Computed values

TlBa2PbO6 [C2/m] was studied in r2SCAN+rVV10, where its majority-minus-minority spin polarisation of the current equals 0.00 %, its r.m.s. velocity on the Fermi surface equals 3.97 10⁵ m/s, its ωp,min over all directions equals 2.62 eV, its resistivity–mean free path product equals 26.8 10⁻¹⁶ Ω m², its ρλ along the best axis equals 24.9 10⁻¹⁶ Ω m² and its highest ρλ among the transport axes equals 28.5 10⁻¹⁶ Ω m².